{"formula": "As1 Ge1 Se1", "case": "nanosheet, uniaxial strain εyy = +2%, y in-plane and ⊥ shortest lattice vector", "xc": "SevenNet-l3i5 (machine-learned potential)", "strain energy Es [meV per atom]": 1.019, "σ2D (uniaxial, tensile positive) [N/m]": 0.374}
{"formula": "Co1 Ge1 Ni3 Si3", "sg": "Pm", "case": "P = 6 GPa", "xc": "MACE-MPA-0 (machine-learned potential)", "mean atomic volume [Å3/atom]": 11.9}
{"formula": "O6 Pb2 Sn1 Zr1", "sg": "P4/mmm", "case": "same cell size and shape as Pb₂SnTiO₆", "xc": "DFT-PBEsol", "avg. NN distance rNN [Å]": 2.155, "average distance from the Zr site to its 6 nearest neighbors [Å]": 2.009}
{"formula": "BaSr2Cl6", "sg": "P-6", "case": "-4.5% biaxial strain in the (0001) plane", "xc": "BLYP", "remark": "doubtful", "hole eff. mass (directional harmonic avg.) [m_0]": 1.311}
{"formula": "Bi2 La1 Li1 O7", "sg": "I-4m2", "xc": "DFT-PBE", "remark": "doubtful", "DOS near EF (about ±0.4 eV) [states/eV per atom]": 0.164}
{"formula": "Bi1 O2 Te1 Y1", "sg": "I4mm", "xc": "MACE-MPA-0 (machine-learned potential)", "second-order elastic constant C44 [GPa]": 16.19, "νH": 0.324, "longitudinal acoustic velocity (polycrystalline average) [km/s]": 3.970, "polycrystalline transverse sound velocity [km/s]": 2.027, "θD^el [K]": 248.2}
{"formula": "PtBi2", "sg": "P31m", "case": "-2% biaxial strain in the (0001) plane", "xc": "DFT-r2SCAN", "DOS near EF (about ±0.2 eV) [states/eV per atom]": 0.331}
{"formula": "Cl1 Sb1 W1", "sg": "P-6m2", "case": "P = 1 GPa", "xc": "rev-vdW-DF2", "cell parameter a [Å]": 3.132, "c-axis lattice parameter [Å]": 14.42, "theoretical density [g/cm3]": 9.244, "avg. NN distance rNN [Å]": 2.689, "average distance from the Sb site to its 3 nearest neighbors [Å]": 2.820}
{"formula": "Sr2ZrSnO6", "sg": "Amm2", "xc": "rev-vdW-DF2", "remark": "doubtful: it includes the strain energy of another functional's geometry", "formation energy [eV/atom]": -2.96}
{"formula": "RhCu3Al8", "sg": "C2", "case": "-1.2% biaxial strain in the (001) plane", "xc": "DFT (LDA)", "mean atomic volume [Å3/atom]": 14.3}
{"formula": "Fe1 La2 S6 Sn1", "sg": "Fm-3m", "xc": "HSEsol", "magnetic moment [Bohr magnetons per atom]": 0.42}
{"formula": "Al4 Cu3 Ni5", "sg": "P3m1", "case": "P = 5 GPa", "xc": "DFT-PBEsol", "theoretical band gap [eV]": 0.00}